Computed values

Formula & Space group & Functional & Elastic constant (C11) [GPa] & Elastic constant (C12) [GPa] & Elastic constant (C13) [GPa] & Elastic constant (C33) [GPa] & Elastic constant (C44) [GPa] & Elastic constant (C66) [GPa] \\
\hline
ScVRu2 & P4/mmm & r²SCAN & 394 & 111 & 120 & 334 & 85.0 & 79.0 \\